Crystal	Symmetry	System	Theory	Remark	Result
Ti4CO5	P-1	neutral Ti vacancy (next to 2 C and 4 O), 30-atom cell	DFT (PBEsol)	-	near-Fermi-level density of states (DOS, window half-width ≈ 0.4 eV) 0.246 states/eV per atom
Al5Mo	R32	-	DFT-LDA	-	near-Fermi-level density of states (DOS, window half-width ≈ 0.4 eV) 0.265 states/eV per atom
LaPdNi3B	P6/mmm	Co substituting for Ni, 1 in 18	WC	-	near-Fermi-level density of states (DOS, window half-width ≈ 0.4 eV) 0.457 states/eV per atom
Ba2VO4	P21/c	-	DFT (PBEsol)	-	near-Fermi-level density of states (DOS, window half-width ≈ 0.4 eV) 0.359 states/eV per atom; spin polarisation in the vicinity of the Fermi level 88.99 %; maximum atom-resolved spin moment 0.660 μB
CoCuCrS4	P222	-	DFT-LDA	-	near-Fermi-level density of states (DOS, window half-width ≈ 0.4 eV) 0.693 states/eV per atom; spin polarisation in the vicinity of the Fermi level -15.05 %; maximum atom-resolved spin moment 0.800 μB
Y4SiSb2	I-42d	Pb substituting for Sb, 1 in 8	DFT (PBEsol)	-	near-Fermi-level density of states (DOS, window half-width ≈ 0.4 eV) 0.754 states/eV per atom
Au3Pd	P63/mmc	-	HISS	doubtful	near-Fermi-level density of states (DOS, window half-width ≈ 0.4 eV) 0.234 states/eV per atom
Ti6BP2	P-62m	-	HSE06 hybrid DFT	-	near-Fermi-level density of states (DOS, window half-width ≈ 0.4 eV) 0.282 states/eV per atom
CuZrGeAs	P4/nmm	Si_{Ge} defect, 25% Si	r2SCAN+D3(BJ)	-	near-Fermi-level density of states (DOS, window half-width ≈ 0.4 eV) 0.190 states/eV per atom
ZnRuSrP	P4/nmm	V_{Sr}^0 defect, 32-atom cell	r2SCAN+rVV10	-	near-Fermi-level density of states (DOS, window half-width ≈ 0.4 eV) 0.440 states/eV per atom
Ga3Co2Ti3	P31m	Ga_{Ti}^0 defect, 24-atom cell	vdW-DF2	-	near-Fermi-level density of states (DOS, window half-width ≈ 0.4 eV) 0.641 states/eV per atom
TiW7	P-4m2	Re substituting for W (site 2 of 3), 1 in 28	HSE12s	-	near-Fermi-level density of states (DOS, window half-width ≈ 0.4 eV) 0.513 states/eV per atom
IrFe3Sc2	R-3m	Ni_{Fe} defect, 1 in 12	DFT (PBEsol)	-	near-Fermi-level density of states (DOS, window half-width ≈ 0.4 eV) 0.935 states/eV per atom; spin polarisation in the vicinity of the Fermi level -14.78 %; total spin magnetic moment of the cell 17.6 μB; maximum atom-resolved spin moment 1.827 μB
NbZrCN	P3m1	V_{Nb}^0 defect, 36-atom cell	DFT (PBEsol)	-	near-Fermi-level density of states (DOS, window half-width ≈ 0.4 eV) 0.269 states/eV per atom
Zn3AuSr2	Fmmm	Cd_{Zn} defect (site 2 of 2), 1 in 18	HSEsol	-	near-Fermi-level density of states (DOS, window half-width ≈ 0.4 eV) 0.526 states/eV per atom
CuIr3Y4	P4/mmm	-	BEEF-vdW	-	near-Fermi-level density of states (DOS, window half-width ≈ 0.4 eV) 0.542 states/eV per atom
ZrScP2	R-3m	-	r2SCAN meta-GGA	-	near-Fermi-level density of states (DOS, window half-width ≈ 0.4 eV) 0.340 states/eV per atom
MoNb5	C2/m	-	DFT (PBEsol)	-	near-Fermi-level density of states (DOS, window half-width ≈ 0.4 eV) 1.186 states/eV per atom
Nb3Se4	P63/m	Br_{Se} defect (6-fold site), 1 in 24	r2SCAN meta-GGA	-	near-Fermi-level density of states (DOS, window half-width ≈ 0.4 eV) 0.391 states/eV per atom
WTi	R3	-	vdW-DF2	-	near-Fermi-level density of states (DOS, window half-width ≈ 0.4 eV) 1.120 states/eV per atom
V2CS	R-3m	v_{V}^0 defect, 28-atom cell	r2SCAN meta-GGA	-	near-Fermi-level density of states (DOS, window half-width ≈ 0.4 eV) 0.572 states/eV per atom
Ta2NbMo5	I4/mmm	-	DFT (PBEsol)	-	near-Fermi-level density of states (DOS, window half-width ≈ 0.4 eV) 0.559 states/eV per atom
Pd20Te7	R-3	-	HSE06 hybrid DFT	-	near-Fermi-level density of states (DOS, window half-width ≈ 0.4 eV) 0.324 states/eV per atom
Al11RuY	C2/m	Lu_{Y} defect, 1 in 4	HISS	-	near-Fermi-level density of states (DOS, window half-width ≈ 0.4 eV) 0.328 states/eV per atom